Calculated properties

1. (100) AlOs2Re2V3 surface (I4/mmm, no. 139): r2SCAN surface energy 3.24 J/m2
2. GdAgHg6Cd4Te4Se8 (P1), (1-10) surface: r2SCAN+rVV10 surface energy 0.30 J/m2
3. MgZrCo4 (F-43m), (331) surface: r2SCAN surface energy 2.16 J/m2
4. (111) SnTi4O10 surface (P-1, no. 2): r2SCAN surface energy 0.93 J/m2